Calculations on the reaction O-H* + butanal → O-(butanal·H)* on OH/NH-covered β-Si₃N₄(0001), with 6.0 OH nm⁻² and 6.0 NH nm⁻² (lateral cell area: 1.50 nm²) with rev-vdW-DF2//r2SCAN+rVV10 (remark: not checked against measurements; the slab has a lower form) yield an energy of the adsorbed products relative to the separated reactants of -0.76 eV.

Calculations on Br in place of one Ir atom 2.2 Å below the stepped Ir(211) surface with BEEF-vdW on rescaled rev-vdW-DF2 geometries (remark: the same calculation in rev-vdW-DF2 missed its lab check on pure metals) yield an E_sub (Br from HBr(g) − ½H₂(g), Ir to Ir(s)) of 4.42 eV and a solute segregation energy (zero at the corresponding site 4.6 Å deep, negative where this site is more stable) of -0.56 eV.